{"formula": "monoclinic ZrO2", "sg": "No. 14", "case": "pair made of an interstitial H atom and Sc substituting for Zr (H_i–Sc_Zr), charge +1, spin 1/2, about C1 symmetry, nucleus: O with 3 Zr at 2.06 to 2.17 Å, 2.8 Å from the atom with the most spin", "xc": "HSE06", "remark": "a lower, rearranged state exists", "¹⁷O A-tensor eigenvalue of smallest magnitude [MHz]": 0.62, "principal component of A(¹⁷O) with the second-largest magnitude [MHz]": 0.84, "principal component of A(¹⁷O) with the largest absolute value [MHz]": -12.9, "core-polarization contribution to the ¹⁷O isotropic hyperfine coupling constant [MHz]": 3.73}
{"formula": "surface-hydroxylated anatase TiO2(001) (4.7 OH_t/nm²)", "case": "Cl atom (bonded to Mo; accepting an H bond from O; one of 4 alike) of intact adsorbed MoOCl4, θ = 0.78 nm⁻²", "xc": "HSE06 ΔSCF on r²SCAN+rVV10 geometries", "remark": "not checked against measurements; the real surface's full reconstruction is left out", "ΔBE(Cl 2p3/2) vs. Cl bonded to Mo in MoOCl4(g) [eV]": -1.38}
{"formula": "β-Ga2O3", "sg": "No. 12", "case": "pair made of Mg substituting for Ga and Fe substituting for Ga (Mg_Ga–Fe_Ga), charge -1, spin 5/2, on the Ga site with 6 O at a mean 2.00 Å and the Ga site with 6 O at a mean 2.00 Å, about C1 symmetry, nucleus: Fe with 6 O at 1.89 to 2.17 Å, part of the defect and with the most spin", "xc": "PBEsol on HSE06 geometries", "remark": "transition-metal guests' couplings missed their lab check; the orbital term is left out, and may be large", "⁵⁷Fe isotropic HFC constant [MHz]": -16.5, "anisotropic ⁵⁷Fe hyperfine coupling constant b (A∥ = a + 2b) [MHz]": 0.14}
{"formula": "Si", "case": "pair made of an interstitial Fe atom and substitutional Al (Fe_i–Al_Si), μ_tot(q = +1) = 4 μB, μ_tot(q = 0) = 3 μB", "xc": "r²SCAN", "remark": "one charge would lose its carrier to a band; this method missed its lab check", "E(+1/0) - E_VBM [eV]": -0.01, "E_CBM - E(+1/0) [eV]": 0.78}
{"formula": "β-Si3N4(0001) functionalized with 6.0 Si–H bonds per nm² and 6.0 NH per nm²", "case": "one impact of a neutral 25 eV Ar atom, perpendicular impact on a slab at 0 K, lateral offsets of 0.10 Å from H lying 0.6 Å above the uppermost host atom and 0.53 Å from N lying 0.2 Å below it, depth positive below that atom", "xc": "r²SCAN molecular dynamics", "remark": "one trajectory, not a mean", "nearest-neighbor distance of the projectile at t = 42.2 fs [Å]": 2.50, "nearest-neighbor distance of the projectile at t = 63.5 fs [Å]": 2.20, "nearest-neighbor distance of the projectile at t = 101.6 fs [Å]": 2.23, "nearest-neighbor distance of the projectile at t = 130.4 fs [Å]": 2.28, "nearest-neighbor distance of the projectile at t = 143.7 fs [Å]": 2.40, "nearest-neighbor distance of the projectile at t = 170.3 fs [Å]": 3.24}
{"formula": "reactant-side complex (gas-phase protolysis, RuF5 + CH3OH → Ru(CH3O)F4 + HF)", "case": "spin multiplicity 4", "xc": "PW6B95-D3(BJ)//ωB97X-D3(BJ)", "remark": "not checked against measurements", "enthalpy relative to the separated reactants at 298 K [kJ mol⁻¹]": -157.5}
{"formula": "hydroxylated (001) surface of monoclinic HfO2 with 7.6 bridging OH groups per nm²", "case": "F atom (bonded to C; F-C 1.32 Å; one of 2 alike) of intact adsorbed hexafluoroacetylacetone (enol), θ = 0.95 nm⁻²", "xc": "r²SCAN+rVV10", "remark": "at best metastable, as a reacted form is lower", "z coordinate relative to the highest non-hydrogen atom of the slab without adsorbate [Å]": 1.9}
{"formula": "amorphous In-Ga oxide (In:Ga = 2:1)", "case": "In atom (bonded to 6 O at 2.13 to 2.38 Å), defect-free, quenched sample 3", "xc": "HSE06 on r²SCAN geometries", "remark": "such values missed their lab check, which had only other elements; a learned potential made the glass", "¹¹⁵In nuclear quadrupole coupling constant (C_Q) [MHz]": -98}
{"formula": "cubic Dy2O3", "case": "lead substituting for dysprosium, site 8a, first shell 6 × O at 2.28 Å on average, in the dopant's best-case growth limit, with Pb at -1.39 eV and Dy at -7.83 eV versus their elemental reference phases", "xc": "r²SCAN with HSE06 band edges", "remark": "the guest's 4f shell is frozen; not checked against measurements", "formation energy at the VBM for charge state +1 [eV]": -1.67, "formation energy at the VBM for charge state 0 [eV]": 1.05, "formation energy at the VBM for charge state -1 [eV]": 3.45, "formation energy at the VBM for charge state -2 [eV]": 8.82, "ΔHf (EF = E_VBM + Eg/2) [eV]": 0.72}
{"formula": "MgO", "sg": "Fm-3m", "case": "Cu on Mg's site, charge 0, spin 1/2, about D4h symmetry, nucleus: Cu with 6 O at 2.03 to 2.16 Å, part of the defect and with the most spin", "xc": "HSE06", "Voronoi spin population of the atom [electrons]": 0.765, "atomic s spin population ρs (PAW sphere) [electrons]": 0.007, "integrated p spin density inside the atomic PAW sphere [electrons]": -0.002, "d-projected spin magnetization within the atom's PAW sphere [electrons]": 0.770}
{"formula": "NbN", "sg": "No. 187", "case": "vacancy-mediated migration of Na, occupying the Nb lattice site, associated with a missing Nb atom", "xc": "RPBE on r²SCAN geometries", "remark": "not checked against measurements; a structure wasn't relaxed in its final electronic state", "binding energy of the solute–vacancy pair (positive values mean binding) [eV]": 0.66}
{"formula": "single W adatom on the Mo(110) surface alloy with 25 at.% Ta in the outermost layer", "xc": "RPBE", "remark": "not checked against measurements; the added element's arrangement is assumed", "lowest hopping diffusion barrier [eV]": 1.265}
{"formula": "H2O2 decomposition (H2O2* → 2 OH*) on Rh(111) predosed with 1.9 EtCp per nm²", "case": "surface cell area 1.57 nm²", "xc": "harmonic transition-state theory on optB88-vdW//rev-vdW-DF2", "remark": "the same calculation in rev-vdW-DF2 missed its lab check on clean surfaces' barriers; any barrier to entering the layer is left out", "log10 of the reactive sticking probability at 300 °C, assuming no blocking by the layer": 0.0}
{"formula": "amorphous indium-zinc oxide (2:1 In:Zn)", "case": "O atom (bonded to 3 In at 2.15 to 2.19 Å), pristine, quenched model 7", "xc": "HSE06 on r²SCAN geometries", "remark": "such values missed their lab check; a learned potential made the glass", "¹⁷O quadrupolar coupling constant C_Q [MHz]": 3.15}
{"formula": "LaAl2", "sg": "No. 227", "case": "chemical (antisite) disorder, chemical long-range order 0.76 on a scale from 0 for random to 1 for ordered, stationary atoms, mean over directions", "xc": "LDA + Kubo-Greenwood on PBEsol geometries", "remark": "not checked against measurements; from only two cells; the lattice partly rebuilt itself on relaxing", "residual resistivity ρ0 [μΩ-cm]": 133}
{"formula": "gaseous Co(O)H2", "case": "name: dihydridooxocobalt", "xc": "G0W0@ωB97X-D3(BJ)//ωB97X-D3(BJ)", "remark": "not checked against measurements; a species has a lower, rearranged form", "electron binding energy of occupied level 13, numbered downward from the highest with degenerate levels taken together [eV]": 13.8, "electron binding energy of occupied level 14, numbered downward from the highest with degenerate levels taken together [eV]": 14.0, "electron binding energy of occupied level 15, numbered downward from the highest with degenerate levels taken together [eV]": 14.5, "electron binding energy of occupied level 16, numbered downward from the highest with degenerate levels taken together [eV]": 28.5}
{"formula": "amorphous multicomponent oxide with In, Ga and Zn cations in a mole ratio of 2:1:1", "case": "O atom (bonded to 2 In and 2 Zn; 3.28 Å from the defect) at interstitial H (charge -1; as H on metal; nearest metals In at 1.8 Å, Ga at 1.9 Å, Ga at 2.7 Å, Ga at 3.2 Å and In at 3.2 Å)", "xc": "HSE06 on r²SCAN geometries", "remark": "such values missed their lab check; a learned potential made the glass; the structure isn't a minimum in HSE06; usually not the lowest form at this charge; includes a lasting rearrangement of the glass; the sign means little, as η is near 1", "¹⁷O quadrupolar coupling constant C_Q [MHz]": 2.06}
{"formula": "gas-phase oxygen transfer Ir(EtCp)(CO) + N2O → IrO(EtCp)(CO) + N2", "xc": "r²SCAN-D4//ωB97X-D3(BJ)", "remark": "the same calculation in ωB97M-V missed its lab check on activation energies; strong spin-orbit coupling is left out; a far lower saddle may exist", "298 K enthalpy of the transition structure for elementary step 2 of 2 on the singlet PES relative to infinitely separated reactants [kJ mol⁻¹]": -37.5}
{"formula": "cleavage of Al(C2H5)I* into Al(C2H5)* and I* on Al/Cu-terminated η2-CuAl(001) (setting with b shortest and a longest)", "xc": "rev-vdW-DF2", "remark": "this method missed its lab check; the saddle has no imaginary mode on a rigid slab", "reaction barrier measured from the adsorbed reactant [eV]": 0.22}
{"formula": "(001)-oriented polar orthorhombic ZrO2 (space group Pca2_1) between short-circuited (110)-oriented molybdenum electrodes", "case": "8 cation planes thick, bcc Mo strained to fit the film, abrupt single-domain model, polarization counted from cubic fluorite, with 1/2 F added for each outermost cation at its top interface, polarized away from the top interface", "xc": "RPBE on r²SCAN+rVV10 geometries", "remark": "not checked against measurements", "n-type Schottky barrier shift at the top interface with respect to the stoichiometric case [eV]": 0.03}
{"formula": "sapphire (Al2O3)", "case": "pair made of a missing O atom and La substituting for Al (v_O–La_Al), μ_tot(q = +2) = 0 μB, μ_tot(q = +1) = 1 μB, q = +2 in a metastable atomic configuration", "xc": "HSE06", "remark": "such values missed their lab check", "ΔE_rel at q = +2, initial geometry q = +1 [eV]": 1.44, "Huang–Rhys factor in charge state +2, starting from the geometry of charge state +1": 30, "energy of the effective phonon mode at charge +2, 1D configuration coordinate for the +2/+1 transition [meV]": 40, "ΔE_rel at q = +1, initial geometry q = +2 [eV]": 1.45, "Huang–Rhys factor in charge state +1, starting from the geometry of charge state +2": 29, "energy of the effective phonon mode at charge +1, 1D configuration coordinate for the +2/+1 transition [meV]": 41}
{"formula": "amorphous multicomponent oxide with In, Ga and Zn cations in a mole ratio of 10:1:1", "case": "Zn atom (bonded to 5 O; to 4 O without the defect; 3.37 Å from the defect) at interstitial H (charge -1; as a hydroxyl; nearest metals Ga at 2.5 Å, In at 2.7 Å, In at 2.9 Å, In at 2.9 Å and In at 2.9 Å)", "xc": "HSE06 on r²SCAN geometries", "remark": "such values missed their lab check; a learned potential made the glass; metals trap two of the electrons, and in HSE06 such forms are almost never as stable as charge +1", "nuclear quadrupole coupling constant C_Q of ⁶⁷Zn [MHz]": -15.4}
{"formula": "nickel replacing one molybdenum atom 2.4 Å beneath the silicon-terminated (10-11) face of hexagonal MoSi2", "xc": "r²SCAN+rVV10 on rescaled rev-vdW-DF2 geometries", "remark": "the same calculation in rev-vdW-DF2 missed its lab check on pure metals", "formation energy of substitutional Ni with respect to elemental solid Mo and ferromagnetic bulk Ni [eV]": 1.03, "energy of the impurity at this site relative to the same kind of site 4.6 Å deep (negative means more stable here) [eV]": -0.81}
{"formula": "InAl7N8", "sg": "Cm", "case": "Re on In's site, an ordered alloy", "xc": "DD-RSH-CAM", "Re–N nearest-neighbour bond length for charge +4 [Å]": 1.80, "Δr(Re) from the lattice site, q = +4 [Å]": 0.04, "Re–N nearest-neighbour bond length for charge +3 [Å]": 1.84, "Δr(Re) from the lattice site, q = +3 [Å]": 0.05, "Re–N nearest-neighbour bond length for charge +2 [Å]": 1.90, "Δr(Re) from the lattice site, q = +2 [Å]": 0.07}
{"formula": "a regular Si-O bond near the interface of SiO2 on Si0.75Ge0.25(001) strained to Si", "case": "0.8 Å into the amorphous SiO2 from interface 1, total charge 0, reaction: Si-O + HF → Si-F + H-O", "xc": "HISS", "remark": "one path at one site in one model; not checked against measurements", "initial-state energy on the reaction path, measured from the bare neutral site and isolated HF [eV]": -0.08, "apparent activation energy relative to the separated neutral site and gas-phase HF [eV]": 1.70, "final-state energy on the reaction path, measured from the unreacted neutral site and isolated HF [eV]": 1.30}
{"formula": "SiBr2* on Si-terminated NbSi2(10-12) precovered with 15.6 Si*/nm²", "case": "surface cell area 1.53 nm²", "xc": "rev-vdW-DF2", "remark": "this method missed its lab check on clean surfaces; the surface itself rearranges; an adsorbed state may be short-lived; the layer has a lower arrangement that the search missed; the layer is metastable", "Ead (negative = bound) [eV]": -2.54}
{"formula": "amorphous indium-zinc oxide (5:1 In:Zn)", "case": "O atom (bonded to 3 In at 2.03 to 2.17 Å), pristine, quenched model 5", "xc": "HSE06 on r²SCAN geometries", "remark": "such values missed their lab check; a learned potential made the glass", "¹⁷O quadrupolar coupling constant C_Q [MHz]": 5.75}
{"formula": "diamond (C)", "case": "Mg–vacancy pair (v_C–Mg_C), charge -2, spin 1, about D3d symmetry, nucleus: C with 3 C at 1.50 Å and 1 Mg at 2.07 Å, with the most spin, mean of 6 alike", "xc": "HSE06", "A_iso(¹³C) [MHz]": 48.6, "¹³C anisotropic hyperfine parameter b (A∥ = a + 2b) [MHz]": 14.6, "Voronoi spin population of the atom [electrons]": 0.253, "atomic s spin population ρs (PAW sphere) [electrons]": 0.018, "integrated p spin density inside the atomic PAW sphere [electrons]": 0.158}
{"formula": "amorphous SiO2 with 4.1 OH per nm²", "case": "etch step (*O)2SiF2 + HF(g) + NH3(g) → (*O)SiF3 + *OH + NH3(g) (HF breaking the Si-O back bond, with NH3 as the proton's relay), at a site where one Si atom starts bonded to F at 1.58, F at 1.58, O at 1.59, O at 1.61 Å, 1.45 nm² cell", "xc": "ωB97M-V//r²SCAN+rVV10 with a CCSD(T) cluster correction", "remark": "not checked against measurements; a proton is already shared or passed in the adsorbed state; one patch of a glass that a learned potential made; one site of one small amorphous model; the reference surface relaxed to a lower form; the surface is metastable, as it has a lower form", "total adsorption energy of both molecules before reaction, negative if bound [eV]": -1.32}
{"formula": "amorphous Al2O3/amorphous In3GaZn2O8 heterostructure", "case": "O atom (bonded to 1 Zn at 1.95 Å and 3 In at 2.17 to 2.24 Å; 2.7 Å from the defect's centre; 5.6 Å into the amorphous In3GaZn2O8 from the interface) at an O vacancy with added N (charge -1; 6.8 Å into the amorphous In3GaZn2O8 from the interface) in a stack", "xc": "HSE06 ΔSCF", "remark": "atoms' shifts narrowly missed their lab check; one small model of the interface; includes a wider rearrangement of the stack", "O 1s core-level shift relative to the same atom in the defect-free structure [eV]": -0.45}
{"formula": "Ir(111), with a quarter layer of O in fcc hollows (2×2)", "case": "band of the C-H stretch of CH bonded to two C and Ru (the lower in wavenumber of 2 such; one mode per cell) at the reacting site after the step Ru(EtCp)2 → C14H17Ru* + H* (Ru(EtCp)2 dissociates at a C-H bond of an ethyl's CH3), 1.0 nm² cell", "xc": "rev-vdW-DF2", "remark": "the product may have lower forms", "d_avg of the bonds involved in the stretching mode [Å]": 1.093}
{"formula": "lanthanum–gadolinium co-doped tetragonal Hf0.5Zr0.5O2 (P42/nmc), on 6.25% and 6.25% of cation sites respectively, with 3.12% of O sites vacant as compensation", "case": "fully relaxed, single Hf14Zr14La2Gd2O62 SQS", "xc": "LDA", "remark": "not checked against measurements; the tetragonal cell is distorted, and is tetragonal only on average", "tr(ε∞)/3": 5.28}